DFT results

- Ba4Ta2O9(0001) [P6_3/m] on SnS2(0001) [P-3m1]: r2SCAN+rVV10 with HSE06 band edges VBO (Ba4Ta2O9 relative to SnS2) 1.05 eV, CBO (Ba4Ta2O9 relative to SnS2) 4.37 eV
- YAlO3(001) [Pnma] on Si(110) [Fd-3m]: r2SCAN+rVV10 with HSE06 band edges VBO (YAlO3 relative to Si) -4.52 eV, CBO (YAlO3 relative to Si) 1.72 eV